CoNiSi₄ (space group P4/mmm)
functional: DFT-PBE
electronic DOS in a window of about ±0.4 eV centered on the Fermi energy: 0.226 states/eV per atom
alloy formation enthalpy from the Fm-3m parent compounds CoSi₂ and NiSi₂: -36.91 meV per atom

B1 ZrN
functional: r²SCAN+rVV10
electronic DOS in a window of about ±0.4 eV centered on the Fermi energy: 0.317 states/eV per atom

La₄P₃Te (space group Pm-3m)
functional: optB88-vdW
electronic DOS in a window of about ±0.4 eV centered on the Fermi energy: 0.236 states/eV per atom
alloy formation enthalpy from the Fm-3m parent compounds LaTe and LaP: 33.80 meV per atom

SrCa3 (space group Pm-3m)
functional: DFT-PBEsol
remark: doubtful: the average over energy may be far from the value at the Fermi level itself, and can even change the other way
electronic DOS in a window of about ±0.4 eV centered on the Fermi energy: 1.210 states/eV per atom